DFT results

- clean (110) surface of molybdenum, tetrakis(dimethylamido)hafnium adsorbed on a full inhibitor layer of acetic acid (bound by AcOH → C2H3O* + O* + ½ H2; 3.9 per nm²), 1.54 nm² cell: transition-state theory on r2SCAN+rVV10 (remark: not checked against measurements; with estimated vibrations) Arrhenius activation energy of molecular desorption at 250 °C 0.83 eV, base-10 logarithm of the Arrhenius A factor for non-dissociative desorption in s⁻¹ at 250 °C 19.1, log10 k_des (k_des in s⁻¹) for desorption of the intact molecule at 150 °C 9.2, log10 k_des (k_des in s⁻¹) for desorption of the intact molecule at 250 °C 11.1, log10 k_des (k_des in s⁻¹) for desorption of the intact molecule at 350 °C 12.4
- non-crystalline SiO2 with 4.1 surface OH groups per square nanometer, (cyclopentadienyl)trimethoxohafnium adsorbed on a full inhibitor layer of (dimethylamino)trimethylsilane (bound by SiMe3(NMe2) + H* → SiC3H9* + C2H7N; 2.8 per nm²), 1.45 nm² cell: transition-state theory on optB88-vdW//r2SCAN+rVV10 (remark: not checked against measurements; one patch of a glass that a learned potential made; the slab has a lower form; with estimated vibrations) Arrhenius activation energy of molecular desorption at 250 °C 0.86 eV, log10 k_des (k_des in s⁻¹) for desorption of the intact molecule at 150 °C 8.1, log10 k_des (k_des in s⁻¹) for desorption of the intact molecule at 250 °C 10.1, log10 k_des (k_des in s⁻¹) for desorption of the intact molecule at 350 °C 11.4
- clean (110) surface of tungsten, imidazole adsorbed, 1.13 nm² cell: transition-state theory on rev-vdW-DF2//r2SCAN+rVV10 (remark: this method missed its lab check on desorption) Arrhenius activation energy of molecular desorption at 250 °C 2.48 eV, log10 k_des (k_des in s⁻¹) for desorption of the intact molecule at 150 °C -10.5, log10 k_des (k_des in s⁻¹) for desorption of the intact molecule at 250 °C -4.8, log10 k_des (k_des in s⁻¹) for desorption of the intact molecule at 350 °C -1.0, log10 k_des (k_des in s⁻¹) for desorption of the intact molecule at 450 °C 1.7
- non-crystalline Ta2O5 with 4.7 surface OH groups per square nanometer, bis(ethylcyclopentadienyl)ruthenium adsorbed on a full inhibitor layer of acetic acid (bound by AcOH + OH* → C2H3O2* + H2O; 3.9 per nm²), 1.27 nm² cell: transition-state theory on r2SCAN+rVV10 (remark: not checked against measurements; one patch of a glass that a learned potential made; the slab has a lower form; with estimated vibrations) Arrhenius activation energy of molecular desorption at 250 °C 0.73 eV, base-10 logarithm of the Arrhenius A factor for non-dissociative desorption in s⁻¹ at 250 °C 18.2, log10 k_des (k_des in s⁻¹) for desorption of the intact molecule at 150 °C 9.5, log10 k_des (k_des in s⁻¹) for desorption of the intact molecule at 250 °C 11.2, log10 k_des (k_des in s⁻¹) for desorption of the intact molecule at 350 °C 12.3
- non-crystalline HfO2 with 6.7 surface OH groups per square nanometer, benzenethiol adsorbed, 1.19 nm² cell: transition-state theory on HSE06-D3(BJ)//r2SCAN+rVV10 (remark: not checked against measurements; one patch of a glass that a learned potential made) Arrhenius activation energy of molecular desorption at 250 °C 1.14 eV, log10 k_des (k_des in s⁻¹) for desorption of the intact molecule at 150 °C 3.9, log10 k_des (k_des in s⁻¹) for desorption of the intact molecule at 250 °C 6.5, log10 k_des (k_des in s⁻¹) for desorption of the intact molecule at 350 °C 8.3, log10 k_des (k_des in s⁻¹) for desorption of the intact molecule at 450 °C 9.5
- amorphous TiO2 with 4.1 OH per nm², MoO2Cl2 adsorbed on a full inhibitor layer of 3-hexyne (bound by hexyne + H* → C6H11*; 2.7 per nm²), less one molecule per cell,, 1.46 nm² cell: transition-state theory on optB88-vdW//r2SCAN+rVV10 (remark: not checked against measurements; one patch of a glass that a learned potential made; with estimated vibrations) Arrhenius activation energy of molecular desorption at 400 °C 0.98 eV, log10 k_des (k_des in s⁻¹) for desorption of the intact molecule at 250 °C 8.1, log10 k_des (k_des in s⁻¹) for desorption of the intact molecule at 400 °C 10.2, log10 k_des (k_des in s⁻¹) for desorption of the intact molecule at 550 °C 11.6
- non-crystalline Al2O3 with 7.2 surface OH groups per square nanometer, Mo(CO)6 adsorbed on a full inhibitor layer of (dimethylamino)trimethylsilane (bound by SiMe3(NMe2) + H* → SiC3H9* + C2H7N; 2.7 per nm²), less one molecule per cell,, 1.11 nm² cell: transition-state theory on r2SCAN+rVV10 (remark: not checked against measurements; one patch of a glass that a learned potential made; the slab has a lower form; with estimated vibrations) Arrhenius activation energy of molecular desorption at 250 °C 0.58 eV, base-10 logarithm of the Arrhenius A factor for non-dissociative desorption in s⁻¹ at 250 °C 16.4, log10 k_des (k_des in s⁻¹) for desorption of the intact molecule at 150 °C 9.5, log10 k_des (k_des in s⁻¹) for desorption of the intact molecule at 250 °C 10.9, log10 k_des (k_des in s⁻¹) for desorption of the intact molecule at 350 °C 11.7
- model Ru native oxide: disordered RuO2 overlayer on Ru(0001), 3.8 OH per nm², tricarbonyl(trimethylenemethane)ruthenium adsorbed on a full inhibitor layer of bis(dimethylamino)dimethylsilane (bound by SiMe2(NMe2)2 + H* → SiC4H12N* + C2H7N; 1.9 per nm²), less one molecule per cell,, 1.57 nm² cell: transition-state theory on optB88-vdW//r2SCAN+rVV10 (remark: not checked against measurements; its electronic state is in doubt; one patch of a glass that a learned potential made; with estimated vibrations) Arrhenius activation energy of molecular desorption at 250 °C 0.88 eV, log10 k_des (k_des in s⁻¹) for desorption of the intact molecule at 150 °C 7.0, log10 k_des (k_des in s⁻¹) for desorption of the intact molecule at 250 °C 9.1, log10 k_des (k_des in s⁻¹) for desorption of the intact molecule at 350 °C 10.4
- bare Ru(0001), (benzene)(1,3-cyclohexadiene)ruthenium adsorbed on a full inhibitor layer of (dimethylamino)trimethylsilane (bound by SiMe3(NMe2) → SiC5H14N* + ½ H2; 1.9 per nm²), less one molecule per cell,, 1.57 nm² cell: transition-state theory on optB88-vdW//r2SCAN+rVV10 (remark: not checked against measurements; with estimated vibrations) Arrhenius activation energy of molecular desorption at 250 °C 1.90 eV, log10 k_des (k_des in s⁻¹) for desorption of the intact molecule at 150 °C -4.5, log10 k_des (k_des in s⁻¹) for desorption of the intact molecule at 250 °C -0.2, log10 k_des (k_des in s⁻¹) for desorption of the intact molecule at 350 °C 2.7
- bare Co(0001), trimethylaluminium adsorbed, 0.84 nm² cell: transition-state theory on rev-vdW-DF2//r2SCAN+rVV10 (remark: this method missed its lab check on desorption; a lower, reacted state exists; the adsorbed molecule has a nearly broken bond) Arrhenius activation energy of molecular desorption at 250 °C 1.30 eV, log10 k_des (k_des in s⁻¹) for desorption of the intact molecule at 150 °C 2.4, log10 k_des (k_des in s⁻¹) for desorption of the intact molecule at 250 °C 5.4, log10 k_des (k_des in s⁻¹) for desorption of the intact molecule at 350 °C 7.4, log10 k_des (k_des in s⁻¹) for desorption of the intact molecule at 450 °C 8.8
- clean (111) surface of copper, (diisopropylamino)silane adsorbed, 0.88 nm² cell: transition-state theory on rev-vdW-DF2//r2SCAN+rVV10 (remark: this method missed its lab check on desorption) Arrhenius activation energy of molecular desorption at 250 °C 0.73 eV, log10 k_des (k_des in s⁻¹) for desorption of the intact molecule at 150 °C 10.0, log10 k_des (k_des in s⁻¹) for desorption of the intact molecule at 250 °C 11.7, log10 k_des (k_des in s⁻¹) for desorption of the intact molecule at 350 °C 12.8
- clean TiN (100) facet, trimethylgallium adsorbed, 1.16 nm² cell: transition-state theory on optB88-vdW//r2SCAN+rVV10 (remark: not checked against measurements) Arrhenius activation energy of molecular desorption at 250 °C 1.23 eV, log10 k_des (k_des in s⁻¹) for desorption of the intact molecule at 150 °C 4.2, log10 k_des (k_des in s⁻¹) for desorption of the intact molecule at 250 °C 7.1, log10 k_des (k_des in s⁻¹) for desorption of the intact molecule at 350 °C 8.9, log10 k_des (k_des in s⁻¹) for desorption of the intact molecule at 450 °C 10.3
- clean (111) surface of platinum, tetrakis(dimethylamido)hafnium adsorbed on a full inhibitor layer of trimethoxy(propyl)silane (bound by Si(nPr)(OMe)3 → SiC6H15O3* + ½ H2; 1.8 per nm²), less one molecule per cell,, 1.67 nm² cell: transition-state theory on r2SCAN+rVV10 (remark: not checked against measurements; with estimated vibrations) Arrhenius activation energy of molecular desorption at 250 °C 3.53 eV, base-10 logarithm of the Arrhenius A factor for non-dissociative desorption in s⁻¹ at 250 °C 23.0, log10 k_des (k_des in s⁻¹) for desorption of the intact molecule at 150 °C -19.1, log10 k_des (k_des in s⁻¹) for desorption of the intact molecule at 250 °C -11.1, log10 k_des (k_des in s⁻¹) for desorption of the intact molecule at 350 °C -5.6
- amorphous Si3N4 with 4.3×10¹⁴ cm⁻² NH2 and 4.3×10¹⁴ cm⁻² NH, bis(ethylbenzene)molybdenum adsorbed on a full inhibitor layer of acetylacetone (enol) (bound by Hacac + NH2* → C5H7O2* + NH3; 3.4 per nm²), 1.16 nm² cell: transition-state theory on rev-vdW-DF2//r2SCAN+rVV10 (remark: not checked against measurements; one patch of a glass that a learned potential made; the slab has a lower form; with estimated vibrations) Arrhenius activation energy of molecular desorption at 250 °C 0.63 eV, log10 k_des (k_des in s⁻¹) for desorption of the intact molecule at 150 °C 10.9, log10 k_des (k_des in s⁻¹) for desorption of the intact molecule at 250 °C 12.4
- amorphous WO3 with 4.1 OH per nm² (a model of tungsten's native oxide), H2O adsorbed on a full inhibitor layer of butanethiol (bound by BuSH + OH* → C4H9S* + H2O; 4.1 per nm²), 1.46 nm² cell: transition-state theory on r2SCAN+rVV10 (remark: this method missed its lab check on layers' densities and losses; one patch of a glass that a learned potential made) Arrhenius activation energy of molecular desorption at 250 °C 0.42 eV, base-10 logarithm of the Arrhenius A factor for non-dissociative desorption in s⁻¹ at 250 °C 14.8, log10 k_des (k_des in s⁻¹) for desorption of the intact molecule at 150 °C 9.8, log10 k_des (k_des in s⁻¹) for desorption of the intact molecule at 250 °C 10.8, log10 k_des (k_des in s⁻¹) for desorption of the intact molecule at 350 °C 11.4, log10 k_des (k_des in s⁻¹) for desorption of the intact molecule at 450 °C 11.8
- AlN(0001) with 3/4 ML NH2 and 1/4 ML NH3 on the top-layer Al atoms, bis(cyclopentadienyl)dimethylhafnium adsorbed, 1.00 nm² cell: transition-state theory on r2SCAN+rVV10 (remark: not checked against measurements; the polar slab has an unscreened field) Arrhenius activation energy of molecular desorption at 250 °C 0.57 eV, base-10 logarithm of the Arrhenius A factor for non-dissociative desorption in s⁻¹ at 250 °C 17.2, log10 k_des (k_des in s⁻¹) for desorption of the intact molecule at 150 °C 10.3, log10 k_des (k_des in s⁻¹) for desorption of the intact molecule at 250 °C 11.7, log10 k_des (k_des in s⁻¹) for desorption of the intact molecule at 350 °C 12.5, log10 k_des (k_des in s⁻¹) for desorption of the intact molecule at 450 °C 13.1
- Co native oxide surface model: wurtzite CoO(0001), 5.7 OH/nm², all bridging, (cyclopentadienyl)trimethoxohafnium adsorbed, 1.40 nm² cell: transition-state theory on HSE06-D3(BJ)//r2SCAN+rVV10 (remark: not checked against measurements; includes a rearrangement of the surface) Arrhenius activation energy of molecular desorption at 250 °C 1.94 eV, log10 k_des (k_des in s⁻¹) for desorption of the intact molecule at 150 °C 0.5, log10 k_des (k_des in s⁻¹) for desorption of the intact molecule at 250 °C 5.0, log10 k_des (k_des in s⁻¹) for desorption of the intact molecule at 350 °C 7.9, log10 k_des (k_des in s⁻¹) for desorption of the intact molecule at 450 °C 10.1
- clean C54-TiSi2(001), butylphosphonic acid adsorbed, 1.57 nm² cell: transition-state theory on rev-vdW-DF2//r2SCAN+rVV10 (remark: not checked against measurements; the slab has a lower form) Arrhenius activation energy of molecular desorption at 250 °C 2.29 eV, log10 k_des (k_des in s⁻¹) for desorption of the intact molecule at 150 °C -7.1, log10 k_des (k_des in s⁻¹) for desorption of the intact molecule at 250 °C -1.8, log10 k_des (k_des in s⁻¹) for desorption of the intact molecule at 350 °C 1.7, log10 k_des (k_des in s⁻¹) for desorption of the intact molecule at 450 °C 4.2